wurtzite GaN doped with 16.7% Gd on the cation sites ((0001) film at -2% biaxial strain, one quasi-random Ga40Gd8N48 cell) was studied in r²SCAN+rVV10, where its mean Born effective charge of Ga (perpendicular to c) equals 2.66 e, its mean Born effective charge of Ga (along c) equals 2.79 e, its mean Born effective charge of Gd (perpendicular to c) equals 3.26 e, its mean Born effective charge of Gd (along c) equals 3.45 e, its mean Born effective charge of N (perpendicular to c) equals -2.76 e and its mean Born effective charge of N (along c) equals -2.90 e.

Within scalar-relativistic r²SCAN, a pair of neutral Hf and Pt atoms in vacuum (lowest electronic state found, spin-unrestricted) is found to have an expectation value of S² (1 Å apart) of 2.03, an expectation value of S² (1.1 Å apart) of 2.02, an expectation value of S² (1.2 Å apart) of 2.01, an expectation value of S² (1.3 Å apart) of 2.01, an expectation value of S² (1.4 Å apart) of 2.01 and an expectation value of S² (1.5 Å apart) of 0.56.

MoOCl$_{2}$ adspecies on the Si termination of Mo$_{5}$Si$_{3}$(110) was studied in detailed balance with unit sticking on rev-vdW-DF2 (remark: this method missed its lab check on binding energies), where its log10 of the desorption rate constant in s⁻¹ (200 °C) equals -22.6, its log10 of the desorption rate constant in s⁻¹ (300 °C) equals -15.2 and its log10 of the desorption rate constant in s⁻¹ (400 °C) equals -10.1.

Interstitial Zn in rutile MgF2 [P42/mnm] was studied in HSE06 (remark: a further charge may be stable; a lower state may be missing; this method missed its lab check), where its lowest stable charge equals 0.00 e.

φ-AgIn2 [I4/mcm] was studied in r2SCAN (remark: not checked against measurements), where its share of the Fermi surface area (open sheets) equals 88 %, its share of the Fermi surface area (closed electron pockets) equals 6 % and its share of the Fermi surface area (closed hole pockets) equals 4 %.

Within rev-vdW-DF2, the reaction H2* → 2 H* on Ru(0001) (remark: this method missed its lab check; it probably has a faster way to split) is found to have an activation barrier from the adsorbed reactant of 0.04 eV and an energy of the transition state relative to the gas-phase reactant of -0.49 eV.

Within HSE06, interstitial oxygen in amorphous indium gallium zinc oxide (In:Ga:Zn = 1:2:1) (at a site where it rests at charge 0 as a peroxide ion, with O bonded to Ga at 1.93 Å, Zn at 2.11 Å, and O bonded to Ga at 1.93 Å, In at 2.23 Å) (remark: a learned potential made the glass; not checked against measurements, and a related check on crystals missed; one site in one model) is found to have a transition level above valence band (0/-2) of 1.60 eV.

the tetragonal P42/nmc phase of HfO$_{2}$ with La on 6.25% of the cation sublattice, 1.56% of O sites vacant for charge compensation and a further 3.12% vacant without compensation (stress-free, one quasi-random Hf30La2O61 cell) was studied in r²SCAN+rVV10 (remark: not checked against measurements; the tetragonal cell is distorted, and is tetragonal only on average), where its mean optical permittivity equals 5.07.

Within r²SCAN + Landauer transport, S substituting for Ru at the Σ5 (210)[001] symmetric tilt grain boundary in CsCl-type RuAl (2.51 solute atoms per nm²) (remark: this method missed its lab check on pure metals' clean boundaries; may not be converged) is found to have a specific resistance added to the clean boundary's of 0.14 fΩ m², a specific resistance of 1.95 fΩ m², a mean electron reflection probability of 72.2 % and a Landauer conductance per area of 0.3711 ×10¹⁵ S/m².

Within transition-state theory on r²SCAN+rVV10 (no better than guessing on published processes), the initial uptake of tricarbonyl(trimethylenemethane)ruthenium after the inhibitor 1,3-dimethylimidazol-2-ylidene (100 Pa; a full layer wherever it stays) on bare Ru(0001) versus methylated amorphous SiO$_{2}$ (SiOCH model) with 2.8 Si-CH$_{3}$ per nm² and 1.4 OH per nm² (precursor at 10 Pa) (remark: this method missed its lab check on sticking probabilities; first steps on ideal surfaces, not a film's selectivity; one patch of a glass that a learned potential made; the slab may have a lower form; this approach missed its lab check on selectivity; uptake on Ru(0001) may be too low; uptake on SiOCH may be too low) is found to have a log10 of the uptake rate on Ru(0001) over that on SiOCH (150 °C) of -36.3.

Within ωB97M-V//ωB97X-D3(BJ), electron ionization of gaseous GeCl$_{2}$(NH$_{3}$) with neutral loss of GeCl$_{2}$ to leave NH$_{3}$⁺ and 2 free electrons (remark: not checked against measurements) is found to have a thermochemical threshold energy at 0 K of 10.96 eV.

acetic acid-induced Ta–O scission in TaO(OH)$_{2}$-OTaO(OH)$_{2}$ (a cluster mimicking Ta$_{2}$O$_{5}$) in aqueous medium (3 further explicit waters, etchant at 1 mol/L, a path on which the metal first binds the new group) was studied in r²SCAN-D4/SMD//B3LYP-D4 (remark: this method missed its lab check; includes the metal's uptake of water; the metal may hold too few waters; forms with a further bridge, which can be much lower, were left out), where its Gibbs energy of the product complex relative to the separated reactants (25 °C) equals -60.6 kJ/mol.

Within HSE06-D3(BJ) on r²SCAN+rVV10 geometries, a 5-layer stack of WS2 in AbA CaC AcA BaB AbA stacking (sites lettered from the bottom, anions in capitals) (remark: not checked against measurements) is found to have an electrostatic potential step (vacuum above minus below) of 98.3 mV and an out-of-plane 2D polarization (positive upward) of 0.870 pC/m.

The reaction [C11H19O2]* + MoCl5 → Cl* + [C11H19O2]MoCl4 at a full inhibitor layer of 2,2,6,6-tetramethyl-3,5-heptanedione (enol) (bound by Hthd + NH2* → C11H19O2* + NH3; 1.7 per nm²) on a-Si$_{3}$N$_{4}$ slab terminated by NH$_{2}$ (4.3 nm⁻²) and NH (4.3 nm⁻²) (1.16 nm² cell, gas at 10 Pa) was studied in transition-state theory on rev-vdW-DF2//r²SCAN+rVV10 (remark: not checked against measurements; a structure isn't fully relaxed; from a constrained structure, not a true saddle; its edge-sharing tetrahedra may be unusually reactive; its electronic state is in doubt; one patch of a glass that a learned potential made; the slab has a lower form; with estimated vibrations), where its log10 of the rate constant of the reaction from the adsorbed state in s⁻¹ (400 °C) equals -28.3.

Au on Si's site in alpha-quartz SiO2 [P3221] (net spin 1 μB at charge 0 and 0 μB at charge -1) was studied in HSE06 (remark: such values missed their lab check), where its relaxation energy (charge 0, from the geometry of charge -1) equals 0.94 eV, its Huang Rhys factor (charge 0, from the geometry of charge -1) equals 25, its effective phonon energy (charge 0, along the 0/-1 configuration coordinate) equals 28 meV, its relaxation energy (charge -1, from the geometry of charge 0) equals 1.01 eV, its Huang Rhys factor (charge -1, from the geometry of charge 0) equals 25 and its effective phonon energy (charge -1, along the 0/-1 configuration coordinate) equals 30 meV.

Within LDA on r²SCAN+rVV10 geometries, a shorted capacitor of wurtzite Al0.67Sc0.33N (0001) between Al(111) electrodes (8 cation planes thick, ordered alloy with zigzag chains of the rarer cation, fcc Al strained to fit the film, abrupt single-domain model, with 1 N removed and 1 O added for each outermost cation at its top interface, polarized toward the top interface) (remark: not checked against measurements; an electrode reconstructed; an electrode reconstructed in the reference capacitor; includes any change in the interface's reconstruction) is found to have an energy change from the stoichiometric interface (relative to N2 and O2 at 0 K, uncorrected) of -2.24 eV per N replaced.

Within ωB97M-V/C-PCM//B3LYP-D4, scission of the Si–N bond in a corner SiH-NH moiety of the Si$_{4}$(NH)$_{6}$ cage, a molecular model of silicon nitride with H substituents at the remaining corners, by HF in an aqueous medium (3 further explicit waters, etchant at 1 mol/L, associative path) (remark: this method missed its lab check) is found to have a Gibbs energy of the reactant complex relative to the separated reactants (25 °C) of 21.3 kJ/mol, a Gibbs energy of the first transition state relative to the separated reactants (Si-F forms, 25 °C) of 29.0 kJ/mol, a Gibbs energy of the intermediate relative to the separated reactants (adduct, 25 °C) of -42.5 kJ/mol and a Gibbs energy of the product complex relative to the separated reactants (25 °C) of -113.1 kJ/mol.

the aqueous cleavage of the Si-N bond of Si(NH2)3-NH2 (a cluster model of silicon nitride) by water (helped by H2SO4) (3 further explicit waters, etchant at 1 mol/L, its parts already together, associative path) was studied in ωB97M-V/C-PCM//B3LYP-D4 (remark: this method missed its lab check; in ωB97M-V/SMD it lies below a neighboring minimum, so is no barrier from that side), where its Gibbs energy of the second transition state relative to the separated reactants (H transfer, 25 °C) equals -66.2 kJ/mol.

Within r²SCAN+rVV10, In,Ta-codoped polar orthorhombic Hf$_{0.5}$Zr$_{0.5}$O$_{2}$ (Pca2₁) with 3.12% In and 3.12% Ta on the cation sites (stress-free, one quasi-random Hf15Zr15InTaO64 cell, single domain, axis 1 the long one and 3 along the polarization as counted from fluorite) is found to have a clamped-ion piezoelectric constant e33 of 0.64 C/m², an internal-strain part of the piezoelectric constant e33 of -2.17 C/m² and a clamped-ion elastic constant C33 of 438 GPa.

In,Nb-codoped polar orthorhombic ZrO$_{2}$ (Pca2₁) with 6.25% In and 6.25% Nb on the cation sites (stress-free, one quasi-random Zr28In2Nb2O64 cell, uniform polarization reversal with oxygen crossing the cation planes, through Pbcm) was studied in r²SCAN+rVV10 (remark: not checked against measurements), where its switching barrier equals 122.9 meV per formula unit, its energy of the reversed state relative to the start, with the dopants left in place equals 1.1 meV per formula unit and its spontaneous polarization (half the charge switched along c) equals 66.8 μC/cm².

A Zn atom (bonded to 4 O; 3.19 Å from the defect) at interstitial H (charge -1; as a hydroxyl; nearest metals Zn at 2.3 Å, Zn at 2.4 Å, In at 2.7 Å, Zn at 2.7 Å and Zn at 2.8 Å) in amorphous In-Zn oxide (In:Zn = 1:3) was studied in r2SCAN (remark: such values missed their lab check; a learned potential made the glass; it may ionize in a larger cell; metals trap two of the electrons, and in HSE06 such forms are almost never as stable as charge +1), where its quadrupole coupling C_Q of ⁶⁷Zn equals -24.6 MHz and its field-gradient asymmetry η equals 0.61.

Within optB88-vdW//rev-vdW-DF2, the formation of surface-bound Al(Me-amd) and C$_{2}$H$_{5}$ species from adsorbed Al(Me-amd)(C$_{2}$H$_{5}$) on the Al/Co-terminated (110) facet of CoAl (Me-amd: N,N'-dimethylacetamidinate) (remark: the same calculation in rev-vdW-DF2 missed its lab check) is found to have an activation barrier from the adsorbed reactant of 0.33 eV.

Within LDA, P42/nmc tetragonal Hf$_{0.5}$Zr$_{0.5}$O$_{2}$ containing 6.25% titanium on the metal sites (clamped to the polar phase's (111) plane at +2% biaxial strain, in its own lowest orientation, one quasi-random Hf15Zr15Ti2O64 cell) (remark: not checked against measurements; the tetragonal cell is distorted, and is tetragonal only on average) is found to have a mean optical permittivity of 5.41.

an antipolar Pbca ZrO$_{2}$ (100) slab in vacuum (6 cation layers) (indexed on a 10.1 × 5.3 × 5.1 Å cell, with 4 H2O taken up on each face per 27 Å² cell) was studied in HSE06 on r²SCAN+rVV10 geometries (remark: the same calculation in r2SCAN+rVV10 missed its lab check), where its surface energy (mean of both faces, relative to the crystal and free H2O at 0 K) equals -0.6 J/m2 and its energy change from the bare film (per H2O taken up, negative if favorable) equals -1.000 eV.

The point defect Sn$_{\mathrm{Ge}}$ in argutite (germanium dioxide) (neutral, 1e20 defects/cm³, averaged over directions) was studied in HSE06 (partly with r²SCAN force constants) + T-matrix and Boltzmann transport (remark: the same calculation in r2SCAN missed its lab check), where its reduction of the lattice thermal conductivity at 300 K equals 13 % and its added thermal resistivity at 300 K equals 2.8 m K/kW.

gaseous MnMe(CO)2 (name: dicarbonyl(methyl)manganese) was studied in ωB97M-V without VV10//ωB97X-D3(BJ) (remark: not checked against measurements), where its mean static electronic polarizability equals 13.5 Å³.

The band of the antisymmetric C-H stretch of CH2 bonded to C and N (mixed with the antisymmetric C-H stretch of CH3 bonded to N; the higher in wavenumber of 2 such; one mode per cell) at the reacting site after the step O-H* + Hf(NEtMe)4 → O-Hf(NEtMe)3* + HNEtMe on Si(100)-(2×1), with one OH and one H on each dimer, and every OH on the same side of the row (1.2 nm² cell) was studied in r²SCAN+rVV10 (remark: the product may have lower forms), where its mean length of the stretching bonds equals 1.100 Å, its Cartesian force constant between the bond's two atoms (along the bond) equals 27.7 eV/Å² and its share of the named motion in the band equals 73 %.

An O atom (bonded to 3 In at 2.05 to 2.16 Å) in In$_{2}$O$_{3}$ with an amorphous structure (defect-free, quenched sample 3) was studied in HSE06 on r²SCAN geometries (remark: such values missed their lab check; a learned potential made the glass), where its quadrupole coupling C_Q of ¹⁷O equals 5.89 MHz.

Within HSE06, a vacancy of N in Si2N2O [Cmc21] (charge +2, spin 1/2, about C1 symmetry, nucleus: Si with 1 O at 1.59 Å and 2 N at 1.68 to 1.69 Å, 3.09 Å from the atom with the most spin) (remark: this charge is never the stable one) is found to have a net spin on the atom (in its Voronoi cell) of 0.275 electrons, a net s spin on the atom (in its PAW sphere) of 0.016 electrons, a net p spin on the atom (in its PAW sphere) of 0.051 electrons and a net d spin on the atom (in its PAW sphere) of 0.017 electrons.

Within RPBE//rev-vdW-DF2, the reaction CH3C(CH)NC(CH3)(O)O* → CH3C(CH)N* + CH3C(O)O* on Cu(111) is found to have an activation barrier from the adsorbed reactant of 0.31 eV.

wurtzite-type ZnO with sodium substituted on 8.33% and indium on 8.33% of the cation sites (stress-free, one quasi-random Zn40Na4In4O48 cell) was studied in LDA (remark: not checked against measurements; the gap is narrow, which makes responses unsure), where its longitudinal sound speed along c at open circuit equals 6.02 km/s.

The reaction Ta-N + H2O → Ta-OH + H-N of one molecule with one Ta-N bond in amorphous Ta3N5 (at one 2.06 Å bond picked for a low transition state, with the attacked Ta bonded to 6 N, and the leaving N to 3 Ta at angles of 103° and 119° to the bond, at the transition state) was studied in r²SCAN+rVV10 (remark: a learned potential made the glass; other bonds change too; the attacked bond doesn't fully break), where its Bader charge of the attacked Ta equals 2.62 e, its Bader charge of the leaving N equals -1.53 e, its Bader charge of the molecule's O equals -1.28 e and its Bader charge of the transferred H equals 0.58 e.